Simulation summary

Crystal & Symmetry & System & Method & Result \\
\hline
tetragonal Sr$_4$CaF$_{10}$ & No. 87 & p-type conduction & r²SCAN with spin–orbit coupling & maximum S²σ/τ at room temperature 18 ×10¹⁰ W/(m K² s); maximum S²σ/τ at 600 K 24 ×10¹⁰ W/(m K² s); maximum S²σ/τ at 900 K 25 ×10¹⁰ W/(m K² s) \\
cubic Ca$_6$HfO$_8$ & No. 225 & p-type conduction & r²SCAN with spin–orbit coupling & thermopower S with 1e+18 carriers/cm³ at room temperature 754 μV/K; thermopower S with 1e+19 carriers/cm³ at room temperature 556 μV/K; thermopower S with 1e+20 carriers/cm³ at room temperature 359 μV/K; thermopower S with 1e+21 carriers/cm³ at room temperature 174 μV/K \\
chalcopyrite CuGaS$_2$ & No. 122 & - & r2SCAN meta-GGA & lattice dilation term of the bandgap temperature coefficient at room temperature -0.14 meV/K; lattice expansion contribution to the zero-point renormalization of the band gap -36 meV; thermal expansion contribution to the band gap renormalization at room temperature (including zero-point expansion) -59 meV \\
orthorhombic HgZnSe$_2$ & No. 33 & - & r²SCAN+rVV10 & Hg RMS displacement per axis at 298 K 0.177 Å; Zn RMS displacement per axis at 298 K 0.132 Å; Se RMS displacement per axis at 298 K 0.124 Å \\